Simulation summary

compound & symmetry & method & result \\
\hline
hexagonal AmZn$_{5}$ & No. 191 & DFT (r2SCAN) & average volume per atom 17 A^3/atom \\
monoclinic K$_{2}$CeThSe$_{4}$ & No. 10 & r2SCAN+rVV10 & DOS at E$_{F}$ with SOC 0.65 per eV per atom \\
hexagonal ErAl$_{3}$C$_{3}$ & No. 194 & DFT (r2SCAN) & minimum Al–C interatomic distance 1.97 angstrom; minimum Er–C interatomic distance 2.52 angstrom \\
CaMg2N2 & P-3m1 & DFT (r2SCAN) & energy offset between the first and second valence bands 0.00 eV \\
monoclinic Mo$_{2}$P$_{4}$O$_{15}$ & No. 14 & r2SCAN+U & energy separation to the next valence band of the same spin 0.00 eV \\
Zr4GaN2 & Cmcm & DFT (r2SCAN) & imaginary part of the interband dielectric function at 3 eV 12; imaginary part of the interband dielectric function at 5 eV 7.6 \\
CoFe3V2(PO4)6 & P1 & r2SCAN+U shifted to the HSE06 gap & refractive index in the long-wavelength limit 1.84; high-frequency dielectric constant 3.39; n(589 nm) 1.91; long-wavelength birefringence 0.051; birefringence at 589 nm 0.062; direct absorption onset at α = 1 μm⁻¹ 2.75 eV \\
orthorhombic Ba$_{6}$Sr$_{5}$Mg & No. 71 & DFT (r2SCAN) & fractional change in magnetic moment per fractional change in volume -0.06; bulk modulus (K) 10.6 GPa \\
cubic Ti$_{3}$Ga$_{2}$N & No. 213 & DFT (r2SCAN) & imaginary part of the interband dielectric function at 0.5 eV 48; imaginary part of the interband dielectric function at 0.75 eV 35; imaginary part of the interband dielectric function at 1 eV 30; imaginary part of the interband dielectric function at 1.25 eV 22; imaginary part of the interband dielectric function at 1.5 eV 17; imaginary part of the interband dielectric function at 2 eV 18 \\
triclinic NH$_{4}$FeCl$_{3}$ & No. 1 & hybrid DFT (HSE06) & computed electronic band gap 3.5 eV \\
MgMoO4 & I41/amd & DFT (r2SCAN) & electron effective mass m$_{n}$* (density of states) 1.7 m0; conduction-band effective DOS at room temperature 5.6e+19 per cm³; splitting between the lowest and second-lowest conduction bands 0.26 eV; effective mass of holes 4.0 m0; density-of-states mass m$_{d}$* for holes 7.1 m0; hole effective density of states (Nv) at room temperature 4.7e+20 per cm³ \\
orthorhombic MgZrGaAl & No. 47 & DFT (r2SCAN) & volume-normalized absorption cross section of a small nanosphere in water (400–700 nm) 12 μm²/μm³; volume-normalized absorption cross section of a small nanosphere in water (700–1350 nm) 6.4 μm²/μm³ \\
Ca2Fe3O8 & P-1 & r2SCAN+U & stiffness matrix element C$_{11}$ 209 GPa; stiffness matrix element C$_{12}$ 110 GPa; stiffness matrix element C$_{13}$ 71.6 GPa; stiffness matrix element C$_{22}$ 195 GPa; stiffness matrix element C$_{23}$ 77.7 GPa; stiffness matrix element C$_{33}$ 194 GPa \\
orthorhombic CsGdMgS$_{3}$ & No. 63 & r2SCAN+rVV10 & m$_{e}$*[001] 5.2 m0; electron effective mass along the a axis 8.9 m0 \\
CsZn2InCl6 & C2/c & r2SCAN+rVV10 & average Bader charge of Cs 0.87 e; average Bader charge of Zn 1.18 e; average Bader charge of In 0.79 e; average Bader charge of Cl -0.67 e \\
tetragonal SrAcMo$_{2}$O$_{8}$ & No. 119 & hybrid DFT (HSE06) & computed smallest direct band-gap energy E$_{g}$,dir 1.38 eV \\
hexagonal Pr$_{8}$CoGa$_{3}$ & No. 186 & DFT (r2SCAN) & magnetic moment at the cobalt sites with 4f moments omitted 1.18 Bohr magnetons \\
tetragonal ZnGa$_{2}$Bi$_{2}$ & No. 127 & DFT (r2SCAN) & volume-normalized absorption cross section of a small nanosphere in water (400–700 nm) 7.9 μm²/μm³; volume-normalized absorption cross section of a small nanosphere in water (700–1350 nm) 1.5 μm²/μm³ \\
orthorhombic Cs$_{2}$TiSnO$_{4}$ & No. 59 & DFT (r2SCAN) & electron effective mass m$_{n}$* (density of states) 1.9 m0; conduction-band effective DOS at room temperature 6.3e+19 per cm³; splitting between the lowest and second-lowest conduction bands 0.30 eV; effective mass of holes 3.1 m0; density-of-states mass m$_{d}$* for holes 8.0 m0; hole effective density of states (Nv) at room temperature 5.7e+20 per cm³ \\
monoclinic Na$_{4}$Ni$_{5}$(PO$_{4}$)$_{2}$(P$_{2}$O$_{7}$)$_{2}$ & No. 14 & hybrid DFT (HSE06) & computed electronic band gap 5.2 eV \\
trigonal NiSeS & No. 156 & r2SCAN+rVV10 & computed electronic band gap 0.0 eV \\
orthorhombic CaNi$_{6}$Zn$_{6}$ & No. 71 & DFT (r2SCAN) & average Bader charge of Ca 1.36 e; average Bader charge of Ni -0.35 e; average Bader charge of Zn 0.12 e \\
monoclinic Sr$_{2}$U$_{3}$S$_{8}$ & No. 12 & r2SCAN+rVV10 & g(E$_{F}$) 0.30 per eV per atom \\
Li2Tl2USe4 & C2/m & r2SCAN+rVV10 & ΔE$_{f}$ -1.2 eV per atom \\